When a surface Rh atom (bonded to 9 Rh, and to N and 3 Si of the adsorbate; level with the adsorbate-free surface's top heavy atom) beside reacted trisilylamine (split into H3NSi3 (on Rh) and 6 × H (on Rh)) on bare Rh(111) (coverage 1.01 per nm²) is calculated with r2SCAN ΔSCF on r2SCAN+rVV10 geometries (remark: its lab check passed, but had no case like this; other products may be lower), the Rh 3d5/2 BE (vs. EF, one-point calibration to experiment) is 307.38 eV, the Rh 3d5/2 CLS relative to the substrate component is 0.17 eV, the initial-state part of BE(Rh 3d5/2) − BE(substrate Rh 3d5/2) is -0.04 eV and the final-state contribution to the Rh 3d5/2 core-level shift relative to the substrate peak is 0.21 eV.